Q: What does PBEsol (partly with r2SCAN force constants) + T-matrix and Boltzmann transport give for a substitutional Ir atom in Ge (charge-neutral paramagnetic centers with 1 unpaired electron, N_def = 1×10^20 cm^-3) (remark: the same calculation in r2SCAN missed its lab check; leaves out scattering by the defect's spin or reorientation; from a small supercell, whose images affect the defect strongly; the host's gap nearly or wholly closes in this functional; sensitive to a small gap between the defect's levels)?
A: The mean phonon-defect scattering rate from the force-constant change alone (0.5 THz) is 0.17 ns⁻¹, the mean phonon-defect scattering rate from the force-constant change alone (1 THz) is 4.3 ns⁻¹, the mean phonon-defect scattering rate from the force-constant change alone (1.5 THz) is 87 ns⁻¹, the mean phonon-defect scattering rate from the force-constant change alone (2 THz) is 58 ns⁻¹, the mean phonon-defect scattering rate from the force-constant change alone (3 THz) is 64 ns⁻¹ and the mean phonon-defect scattering rate from the force-constant change alone (4 THz) is 6.4 ns⁻¹.

Task: estimate the HSE06 (partly with r2SCAN force constants) + T-matrix and Boltzmann transport result for a W dopant on a B site in cubic BP (charge-neutral paramagnetic centers with 1 unpaired electron, N_def = 1×10^20 cm^-3) (remark: the same calculation in r2SCAN missed its lab check; leaves out scattering by the defect's spin or reorientation; rough, as its electronic state depends on the k-points; the force constants are rough).
Answer: mean phonon-defect scattering rate from the force-constant change alone (1.5 THz) 0.22 ns⁻¹, mean phonon-defect scattering rate from the force-constant change alone (2 THz) 0.70 ns⁻¹, mean phonon-defect scattering rate from the force-constant change alone (3 THz) 3.6 ns⁻¹, mean phonon-defect scattering rate from the force-constant change alone (4 THz) 12 ns⁻¹, mean phonon-defect scattering rate from the force-constant change alone (6 THz) 150 ns⁻¹ and mean phonon-defect scattering rate from the force-constant change alone (8 THz) 190 ns⁻¹